Simulation summary

ωB97M-V/SMD//B3LYP-D4 gives the fourth TS on the aqueous pathway for HF2⁻-induced Ta–O bond cleavage in the TaO(OH)2–OTaO(OH)2 cluster representing Ta2O5 (3 further explicit waters, etchant at 1 mol/L, a path on which the metal first binds the new group; at this point: 2 H transfers) a Ta-O Wiberg bond order (bond to the leaving group) of 0.69, an intrinsic atomic orbital charge on the central Ta of 2.04 e and an intrinsic atomic orbital charge on the leaving O of -0.86 e. ωB97M-V/SMD//B3LYP-D4 gives the first transition state in the aqueous cleavage of the Ta-O bond of TaO(OH)2-OTaO(OH)2 (a cluster model of Ta2O5) by NH2OH (by its O) (3 further explicit waters, etchant at 1 mol/L, a path on which the metal first binds the new group; at this point: Ta-O forms and H transfer) a Ta-O Wiberg bond order (bond to the leaving group) of 0.80 and a Ta-O Wiberg bond order (forming bond) of 0.04.